Compound & Symmetry & Theory & Result \\
\hline
Sr2RuRhSi2 & P-4m2 & DFT (r2SCAN) & unscreened plasma frequency 2.94 eV; rms band velocity at the Fermi level 4.57 ×10⁵ m/s; interconnect figure of merit ρλ 27.1 ×10⁻¹⁶ Ω m²; minimum unscreened plasma frequency 2.85 eV; maximum plasma energy ħω_p 3.12 eV; best-axis ρλ 25.3 ×10⁻¹⁶ Ω m² \\
FeRh9Pt2 & P4/mmm & DFT (r2SCAN) & zz component of the Fe electric-field-gradient tensor in its principal axis system -0.95 ×10²¹ V/m²; Fe-site field-gradient asymmetry parameter 0.00 \\